First-principles data

DFT (r2SCAN) run on Ti8N5 (space group P-4m2) finished: ħω_p = 2.83 eV, Fermi-surface rms average of v_F = 2.79 ×10⁵ m/s, ρ_0 × λ = 20.2 ×10⁻¹⁶ Ω m², lowest free-carrier plasma energy = 2.81 eV, largest intraband plasma frequency = 2.87 eV, product of resistivity and electron mean free path along the most favourable axis = 19.9 ×10⁻¹⁶ Ω m²
r2SCAN+rVV10 run on β-SnSe (space group Cmcm) finished: Bader volume averaged over Sn sites = 23.4 Å³, Bader volume averaged over Se sites = 29.5 Å³
r2SCAN+U+rVV10 run on CrOF (space group Pmmn) finished: electron effective mass m* = 1.70 m_0
DFT (r2SCAN) run on Pd8ZnAs2 (space group Cm) finished: As 4p electron count per atom (filled states) = 3.4, centroid of the occupied As 4p PDOS (E_F = 0) = -4.92 eV